transition-state theory on HSE06-D3(BJ)//r2SCAN+rVV10 predicts that Mo(C6H6)2 adsorbed on a full inhibitor layer of acetic acid (bound by AcOH + NH2* → C2H3O2* + NH3; 4.3 per nm²) on a-Si₃N₄ with 4.3 NH₂/nm² and 4.3 NH/nm² (supercell area of 1.16 nm²) (remark: not checked against measurements; a structure isn't fully relaxed; one patch of a glass that a learned potential made; the slab has a lower form; with estimated vibrations) has an Arrhenius activation energy for molecular desorption (250 °C) of 0.64 eV, a log10 of the first-order rate constant for molecular desorption in s⁻¹ at 150 °C of 8.7, a log10 of the first-order rate constant for molecular desorption in s⁻¹ at 250 °C of 10.2 and a log10 of the first-order rate constant for molecular desorption in s⁻¹ at 350 °C of 11.2.
transition-state theory on r2SCAN+rVV10 predicts that trimethylaluminium adsorbed on a full inhibitor layer of acetic acid (bound by AcOH + OH* → C2H3O2* + H2O; 5.4 per nm²) on amorphous Al2O3 with 7.2 OH per nm² (1.11 nm² cell) (remark: not checked against measurements; one patch of a glass that a learned potential made; the reference layer relaxed to a lower form; the slab has a lower form; with estimated vibrations) has an Arrhenius activation energy for molecular desorption (250 °C) of 1.31 eV, a log10 of the pre-exponential factor for molecular desorption in s⁻¹ at 250 °C of 19.0, a log10 of the first-order rate constant for molecular desorption in s⁻¹ at 150 °C of 3.4, a log10 of the first-order rate constant for molecular desorption in s⁻¹ at 250 °C of 6.4 and a log10 of the first-order rate constant for molecular desorption in s⁻¹ at 350 °C of 8.4.
transition-state theory on optB88-vdW//r2SCAN+rVV10 gives trimethylindium adsorbed on a full inhibitor layer of (dimethylamino)trimethylsilane (bound by SiMe3(NMe2) + H* → SiC3H9* + C2H7N; 2.8 per nm²) on a-SiO₂ slab with 4.1 surface OH per nm² (supercell area of 1.45 nm²) (remark: not checked against measurements; one patch of a glass that a learned potential made; the slab has a lower form; with estimated vibrations) an Arrhenius activation energy for molecular desorption (250 °C) of 0.62 eV, a log10 of the first-order rate constant for molecular desorption in s⁻¹ at 150 °C of 8.9, a log10 of the first-order rate constant for molecular desorption in s⁻¹ at 250 °C of 10.3 and a log10 of the first-order rate constant for molecular desorption in s⁻¹ at 350 °C of 11.3.
transition-state theory on r2SCAN+rVV10 gives 3-hexyne adsorbed on bare (111) face of copper (supercell area of 0.88 nm²) an Arrhenius activation energy for molecular desorption (250 °C) of 1.86 eV, a log10 of the pre-exponential factor for molecular desorption in s⁻¹ at 250 °C of 18.7, a log10 of the first-order rate constant for molecular desorption in s⁻¹ at 150 °C of -3.5, a log10 of the first-order rate constant for molecular desorption in s⁻¹ at 250 °C of 0.7, a log10 of the first-order rate constant for molecular desorption in s⁻¹ at 350 °C of 3.6 and a log10 of the first-order rate constant for molecular desorption in s⁻¹ at 450 °C of 5.6.
transition-state theory on r2SCAN+rVV10 gives tricarbonyl(trimethylenemethane)ruthenium adsorbed on a full inhibitor layer of aniline (bound by aniline → C6H6N* + ½ H2; 2.0 per nm²), less one molecule per cell, on bare (110) face of tungsten (supercell area of 1.48 nm²) (remark: not checked against measurements; the adsorbed molecule has taken so much charge that it has all but reacted; with estimated vibrations) an Arrhenius activation energy for molecular desorption (250 °C) of 6.38 eV, a log10 of the pre-exponential factor for molecular desorption in s⁻¹ at 250 °C of 20.3, a log10 of the first-order rate constant for molecular desorption in s⁻¹ at 150 °C of -55.7, a log10 of the first-order rate constant for molecular desorption in s⁻¹ at 250 °C of -41.1 and a log10 of the first-order rate constant for molecular desorption in s⁻¹ at 350 °C of -31.3.
transition-state theory on ωB97M-V//r2SCAN+rVV10 predicts that (cyclopentadienyl)tris(dimethylamido)hafnium adsorbed on a full inhibitor layer of ethanol (bound by EtOH + OH* → C2H5O* + H2O; 5.9 per nm²), less one molecule per cell, on a-HfO₂ slab with 6.7 surface OH per nm² (supercell area of 1.19 nm²) (remark: not checked against measurements; one patch of a glass that a learned potential made; with estimated vibrations) has an Arrhenius activation energy for molecular desorption (250 °C) of 0.96 eV, a log10 of the first-order rate constant for molecular desorption in s⁻¹ at 150 °C of 7.6, a log10 of the first-order rate constant for molecular desorption in s⁻¹ at 250 °C of 9.8 and a log10 of the first-order rate constant for molecular desorption in s⁻¹ at 350 °C of 11.3.
transition-state theory on r2SCAN+rVV10 predicts that tetrakis(dimethylamido)hafnium adsorbed on bare (110) face of molybdenum (supercell area of 1.12 nm²) has an Arrhenius activation energy for molecular desorption (250 °C) of 3.70 eV, a log10 of the pre-exponential factor for molecular desorption in s⁻¹ at 250 °C of 23.2, a log10 of the first-order rate constant for molecular desorption in s⁻¹ at 150 °C of -20.9, a log10 of the first-order rate constant for molecular desorption in s⁻¹ at 250 °C of -12.5, a log10 of the first-order rate constant for molecular desorption in s⁻¹ at 350 °C of -6.8 and a log10 of the first-order rate constant for molecular desorption in s⁻¹ at 450 °C of -2.7.
transition-state theory on rev-vdW-DF2//r2SCAN+rVV10 predicts that tricarbonyl(trimethylenemethane)ruthenium adsorbed on a full inhibitor layer of trichloro(propyl)silane (bound by Si(nPr)Cl3 → SiC3H7Cl* + 2 Cl*; 1.3 per nm²) on bare (0001) face of ruthenium (supercell area of 1.57 nm²) (remark: not checked against measurements; the inhibitors move aside, over an unknown barrier; with estimated vibrations) has an Arrhenius activation energy for molecular desorption (250 °C) of 1.11 eV, a log10 of the first-order rate constant for molecular desorption in s⁻¹ at 150 °C of 4.9, a log10 of the first-order rate constant for molecular desorption in s⁻¹ at 250 °C of 7.5 and a log10 of the first-order rate constant for molecular desorption in s⁻¹ at 350 °C of 9.2.
transition-state theory on optB88-vdW//r2SCAN+rVV10 gives MoOCl4 adsorbed on a full inhibitor layer of acetylacetone (enol) (bound by Hacac → C5H7O2* + ½ H2; 3.4 per nm²), less one molecule per cell, on clean TiN(100) (supercell area of 1.78 nm²) (remark: not checked against measurements; its electronic state is in doubt; with estimated vibrations) an Arrhenius activation energy for molecular desorption (400 °C) of 2.77 eV, a log10 of the first-order rate constant for molecular desorption in s⁻¹ at 250 °C of -7.8, a log10 of the first-order rate constant for molecular desorption in s⁻¹ at 400 °C of -1.9 and a log10 of the first-order rate constant for molecular desorption in s⁻¹ at 550 °C of 1.9.